Q: What does PET-OMat-S (machine-learned potential) give for CaRh2 in Fd-3m?
A: The cell volume per atom is 18.0 Å^3/atom.

Q: What does PET-OMAD-S (machine-learned potential) give for BiGaO3 in Pcca (+2.4% [001] uniaxial strain)?
A: The total energy per atom referenced to zero strain is 1.494 meV atom⁻¹ and the σ_uniaxial (tensile > 0) is 1.586 GPa.

Q: What does HISS give for monoclinic Ag2CO3?
A: The calculated band gap is 2.89 eV.
In experiments on it, the band gap is 2.5 eV (monoclinic).

Task: estimate the LDA result for Cd2AlAsN4 in Pmn21.
Answer: cell volume per atom 12.6 Å^3/atom

Q: What does MACE-MPA-0 (machine-learned potential) give for BeZn2CdSe4 in P-42m?
A: The polycrystalline shear modulus in the Voigt-Reuss-Hill approximation is 25.43 GPa, the Hill-averaged Young's modulus is 66.47 GPa, the elastic constant C11 is 81.89 GPa, the elastic constant C12 is 46.78 GPa, the elastic constant C13 is 46.04 GPa and the elastic constant C33 is 75.00 GPa.

Q: What does HSE06+BSE give for Li2SiF6 in P-31m?
A: The binding energy E_b of the lowest-energy direct exciton is 2.478 eV, the E_opt (first bright exciton) is 9.204 eV and the BSE refractive index at 589 nm is 1.468.

Task: estimate the r2SCAN result for LaAgO in P4/nmm (remark: without LO-TO splitting).
Answer: highest optical phonon frequency at Γ 439 cm^-1

Task: estimate the TASK result for Au6TeSe6 in R-3m.
Answer: density of states within about 0.4 eV of the Fermi energy 0.386 states/eV per atom

Q: What does BEEF-vdW give for TiNb in Fd-3m?
A: The density of states within about 0.2 eV of the Fermi energy is 2.041 states/eV per atom and the ⟨v_F⟩ is 3.186 10⁵ m/s.

Q: What does PET-OMAD-S (machine-learned potential) give for NbV2S3 in R32?
A: The cell volume per atom is 13.6 Å^3/atom.

Task: estimate the r2SCAN result for K3RbPd2O4 in Cm.
Answer: relative permittivity ε_r (electronic contribution, averaged over directions) 4.085 and polarization-averaged long-wavelength refractive index 2.021

Task: estimate the PBEsol result for Sc3Te in Cmcm (on the lattice of Sc3Se).
Answer: density of states within about 0.2 eV of the Fermi energy 1.016 states/eV per atom